Computed values

rhombohedral AsB5N2P2 [R3m] by optB88-vdW (remark: doubtful: it includes the strain energy of another functional's geometry) => E_f -0.21 eV per atom
LiSr2NS [P4/mmm] by hybrid DFT (HSE06) => strong-absorption onset (α = 10 μm⁻¹) 3.055 eV, power reflection coefficient at 589 nm 16.76 %, index of refraction n for 589 nm light 2.380, optical extinction coefficient at a wavelength of 589 nm 0.116, index of refraction n for 193 nm light 1.923, optical extinction coefficient at a wavelength of 193 nm 1.196
rhombohedral F6RbRu [R-3m] by DFT (r2SCAN) => maximum local spin moment 1.839 μ_B
trigonal PtSSe3Ti [P3m1] by DFT (r2SCAN) (remark: doubtful: it includes the strain energy of another functional's geometry) => E_f -0.87 eV per atom
tetragonal Ba2Br2MgS2 [I4/mmm] by hybrid DFT (HSE06) => computed band gap 3.41 eV
K2SiCl6 [Fm-3m], on the lattice of Rb2SiCl6 by hybrid DFT (HSE06) => computed band gap 4.74 eV
trigonal Al6N5P [P31m], (0001) biaxial strain, ε = +1.2% by DFT (r2SCAN) => strain along the (0001) plane normal -0.657 %
hexagonal AsC2Hf4Se [P-6m2] by DFT (r2SCAN) => mean atomic volume 15.8 Å³ per atom